Simulation summary

We ran optB88-vdW//rev-vdW-DF2 on H adatom on Ru(0001) precovered with 3.9 CO per nm² (A = 1.02 nm²) (remark: the same calculation in rev-vdW-DF2 missed its lab check on clean surfaces) and found that its formation energy relative to H2(g) is -0.51 eV and its E_ads − E_ads(clean surface), positive if weaker is 0.05 eV.

When N on O's site in amorphous InGaZnO4 (cooled at 3 K/ps) (at an O site originally bonded to Ga at 1.85 Å, Zn at 2.03 Å, Zn at 2.07 Å, Zn at 2.09 Å, Fermi level at the conduction band minimum, against ½N2 and ½O2) is calculated with HSE06 (relaxed in HSE06) (remark: a learned potential made the glass; not checked against measurements, and a related check on crystals missed; one site in one model; includes a lasting rearrangement of the glass), the formation energy in charge state 0 is 4.68 eV.

We ran optB88-vdW//rev-vdW-DF2 on adsorbed NH2N on Rh(111) (remark: the same calculation in rev-vdW-DF2 missed its lab check) and found that its energy of formation from NH3(g) and H2(g) is 0.93 eV.

When surface-bound Ir(PF3) on IrSi (011) in the b < a < c axis setting, Si-terminated is calculated with r²SCAN+rVV10//rev-vdW-DF2 (remark: the same calculation in rev-vdW-DF2 missed its lab check), the formation energy w.r.t. Ir(s) + HF(g) + PH3(g) + H2(g) is -2.76 eV.